Calculations on indium on the tin site paired with antimony on the tin site in tetragonal rutile tin(IV) oxide (charge +1, spin 1/2, about Cs symmetry, nucleus: Sn with 6 O at 2.07 to 2.08 Å, 3.7 Å from the atom with the most spin) with hybrid DFT (HSE06) (remark: the isotropic part lacks core polarization) yield a Fermi contact term of the ¹¹⁹Sn hyperfine interaction of 12.1 MHz and an anisotropic ¹¹⁹Sn hyperfine coupling constant b (A∥ = a + 2b) of -0.45 MHz.